Computed values

Y2CdGe2 [P4/mbm, tetragonal], gold on the cadmium site (Au(Cd)), on 1 of 6 sublattice sites
functional: SOGGA
density of states within about 0.4 eV of the Fermi level: 0.344 states/eV per atom

Ca2AlGeAs [P-1, triclinic], neutral calcium vacancy (V(Ca)) (8-fold site), 30-atom supercell, elemental reference states
functional: PBEsol
defect formation energy: 3.2 eV